Computed values

Crystal, Space group, Functional, Static relative permittivity
Sr2GeSe2S2, Ama2, r2SCAN and r2SCAN+rVV10, 10.6
AsBiSe₂Te, R3m, r2SCAN and r2SCAN+rVV10, 118.0
FeMn₂O₆W, P1, r2SCAN+U and HSE06, 23.0
HgMg₂Te₃, Cc, r2SCAN and r2SCAN+rVV10, 10.6
Ca₂O₆TaW, P2₁/c, r2SCAN+U and HSE06, 19.1
I₆O₁₈Rb₂Sn, R3̄, r2SCAN meta-GGA, 11.2
CrF₂O₈P₂V, P1̄, r2SCAN+U and HSE06, 16.3
Hf₃S₈Sr₂, C2/m, r2SCAN and r2SCAN+rVV10, 17.2
O₈Pb₂TeU, P2₁/c, r2SCAN meta-GGA, 21.6
BaCoO₆Rh, P1, r2SCAN+U and HSE06, 18.6
Cu₂O₄Se-II, -, r2SCAN and HSE06, 6.7
β-Li₃O₄P, Pmn2₁, r2SCAN meta-GGA, 5.3